Simulation summary

Within r2SCAN+rVV10, LiBiTiO₄ (P2₁/c, no. 14) is found to have a minimum VB1–VB2 splitting over states near the VBM of 0.00 eV, a minimum eigenvalue of the hole effective-mass tensor of 1.60 m₀, a hole effective mass in the heaviest direction of 18.8 m₀, an energy separation between the VBM and the opposite-spin valence band edge of 0.00 eV and a vertical energy spacing from the valence band edge to the next band below of 0.00 eV.

K₂Bi₂Ti₃O₁₀ (Aea2, no. 41) was studied in r2SCAN+rVV10, where its minimum VB1–VB2 splitting over states near the VBM equals 0.00 eV, its minimum eigenvalue of the hole effective-mass tensor equals 2.52 m₀, its energy separation between the VBM and the opposite-spin valence band edge equals 0.00 eV and its vertical energy spacing from the valence band edge to the next band below equals 0.24 eV.